DFT results

Q: What does LAK give for tetragonal RaZnPF (P4/nmm) (remark: doubtful: it includes the strain energy of another functional's geometry)?
A: The ΔEf is -2.1 eV per atom.

Task: estimate the HSE06 result for a (010)-oriented slab of RbAg2Cl3 (slab thickness of about 8 Å, indexed in the ordered cell, Ag atoms nearest the surface replaced with Cu).
Answer: electron affinity 3.1 eV

Q: What does HSE06 give for a neutral native La interstitial in monoclinic CaLa2RuO6 (P21/c) (40 atoms per supercell, pure elements as reference) (remark: doubtful: it includes the strain energy of another functional's geometry)?
A: The formation enthalpy is 2.2 eV.

Task: estimate the PBEsol+D3(BJ)+SOC result for trigonal Ba2Ag(10-10) (P-3m1) (16.4 Å thick).
Answer: work function φ 2.3 eV

Task: estimate the PBEsol result for ScPdIn2 (Cmcm).
Answer: atomic volume 20 Å³ per atom

Q: What does rVV10 give for a Sb-for-Ge substitution in orthorhombic CuGeO3 (25% Sb doping) (remark: not the ground state; doubtful: the moment doesn't fit the electron count, so bands are partly filled on this k-mesh)?
A: The net spin magnetization integrated over the cell is 3.124 μ_B and the largest atomic spin magnetic moment is 0.543 μ_B.

Task: estimate the r2SCAN result for a neutral Al vacancy in tetragonal MgGa6Al (P4/mmm) (32 atoms per supercell, pure elements as reference).
Answer: formation enthalpy -0.3 eV

Q: What does r2SCAN give for monoclinic AgCu3Au4Sn4(010) (C2/m) (19.6 Å thick)?
A: The work function φ is 4.7 eV.

Task: estimate the PBEsol result for a Zn-for-Co substitution in tetragonal Co2HfSi2 (I4/mmm) (sublattice concentration 1/10).
Answer: average DOS within approximately ±0.4 eV of the Fermi level 0.566 states/eV per atom

Task: estimate the PBEsol result for the (10-10) surface of La6GaSn2 (P-62m) (14.1 Å film).
Answer: calculated band gap 0.0 eV

Q: What does r2SCAN give for neutral Pt on the Y site in trigonal Mg3Y3PtPd2 (P31m) (54-atom supercell)?
A: The average DOS within approximately ±0.4 eV of the Fermi level is 0.631 states/eV per atom.

Q: What does LAK give for a neutral W-on-Ir antisite (next to 12 Ir) in WIr7 (Fm-3m) (32-atom cell)?
A: The average DOS within approximately ±0.4 eV of the Fermi level is 0.681 states/eV per atom.